DFT results

rhombohedral Ti3ScMnLiO8 [R3m] was studied in r²SCAN, where its shear modulus G equals 64 GPa and its elastic modulus (E) equals 168 GPa.

orthorhombic beryllium aluminum oxide (Be2Al2O5) [Pna21] was studied in r²SCAN, where its shear modulus G equals 82 GPa and its elastic modulus (E) equals 202 GPa.

Within r2SCAN+rVV10, rhombohedral Mo8BS16Cl3 [R32] is found to have a shear modulus G of 25 GPa and an elastic modulus (E) of 62 GPa.

Within r2SCAN+U, Sr4Cu2O7 [C2/m] is found to have a shear modulus G of 31 GPa and an elastic modulus (E) of 84 GPa.

tetragonal RhNiTeO6 [P42nm] was studied in r2SCAN+U, where its shear modulus G equals 96 GPa and its elastic modulus (E) equals 250 GPa.

orthorhombic Er-Pt-Ga compound Er4Pt3Ga [Pmm2] was studied in r²SCAN, where its shear modulus G equals 33 GPa and its elastic modulus (E) equals 91 GPa.

rhombohedral tantalum iron aluminum antimonide (Ta2Fe3AlSb) [R3m] was studied in r²SCAN, where its shear modulus G equals 123 GPa and its elastic modulus (E) equals 309 GPa.

cubic Mn-Fe-Co-Ni compound Mn3Fe4Co8Ni [Pm-3m] was studied in r²SCAN, where its shear modulus G equals 119 GPa and its elastic modulus (E) equals 298 GPa.

dimorphite (tetraarsenic trisulfide) was studied in r2SCAN+rVV10, where its shear modulus G equals 7 GPa and its elastic modulus (E) equals 17 GPa.

rhombohedral MoO3 (molybdenum trioxide) [R3c] was studied in r²SCAN, where its shear modulus G equals 25.5 GPa and its elastic modulus (E) equals 61.2 GPa.

Within r2SCAN+rVV10, Ba2BiHgO6 [Fm-3m] is found to have a shear modulus G of 18 GPa and an elastic modulus (E) of 52 GPa.

cubic Pt-In compound PtIn [Pm-3m] was studied in r2SCAN+rVV10, where its shear modulus G equals 22 GPa and its elastic modulus (E) equals 64 GPa.

Within r²SCAN, zinc-blende beryllium oxide is found to have a shear modulus G of 166 GPa and an elastic modulus (E) of 399 GPa. Experimentally, BeO (P63mc) has a shear modulus of 159 GPa (298 K, polycrystal average from single-crystal values). Experimentally, BeO (wurtzite, P63mc) has a Young's modulus of 310 GPa (ceramic, 298 K).

tetragonal Mg4Te3I2 [I-4m2] was studied in r2SCAN+rVV10, where its shear modulus G equals 9 GPa and its elastic modulus (E) equals 24 GPa.

Fe2OF3 [Amm2] was studied in r2SCAN+U, where its shear modulus G equals 47 GPa and its elastic modulus (E) equals 126 GPa.

monoclinic Ba2LaAuO6 [Pc] was studied in r²SCAN, where its shear modulus G equals 30 GPa and its elastic modulus (E) equals 78 GPa.